Simulation summary

In the lab, Ga2O3 (β, C2/m) shows a bulk modulus of 202 GPa. According to PET-OMAD-S (machine-learned potential), Ga2O3 (gallium sesquioxide) in R-3 has an incompressibility of 170 GPa.
At the DFT-PBEsol level, InCuHfSe3 (indium copper hafnium selenide) in Cmcm shows an incompressibility of 43 GPa.
According to PET-MAD-S 1.6 (machine-learned potential), intermetallic TaNbW4Mo2 in P-4m2 has an incompressibility of 199 GPa.
According to PBEsol+U, Ba2TiOS3 in Immm has an incompressibility of 74 GPa.
At the DFT (r2SCAN) level, intermetallic Rh6ZnGaSn4 in P6/mmm shows an incompressibility of 146 GPa.
At the Stillinger-Weber (force field) level, Cd5ZnSe3Te3 in P3m1 shows an incompressibility of 49 GPa.
According to hybrid DFT (HSE06), CaZn3SeTeS2 in Pmm2 has an incompressibility of 54 GPa.
According to DFT-PBEsol, intermetallic ScAgAu in I4mm has an incompressibility of 121 GPa.
According to PET-OMat-S (machine-learned potential), CdGaAsSe in R3m has an incompressibility of 49 GPa.
According to PET-MAD-S 1.6 (machine-learned potential), FrAgCuPo2 in I-4m2 (remark: doubtful: it relaxed to a cell whose proportions differ from the given one's by over 8%) has an incompressibility of 28 GPa.
According to SevenNet-0 (machine-learned potential), Zr4InC2Se in P-6m2 has an incompressibility of 125 GPa.
According to DFT-PBEsol, CaMg2BiAs (calcium magnesium bismuth arsenide) in P3m1 has an incompressibility of 45 GPa.
At the PET-OMAD-S (machine-learned potential) level, CsNaSe in P-6m2 shows an incompressibility of 18 GPa.
According to EAM (force field), intermetallic Co4Ni3Pt3Cu2 in I4/mmm has an incompressibility of 189 GPa.
According to DFT-PBEsol, HfPtO4 (hafnium platinum oxide) in I41md has an incompressibility of 235 GPa.
At the MACE-MPA-0 (machine-learned potential) level, YZrZn6 in P-6m2 shows an incompressibility of 75 GPa.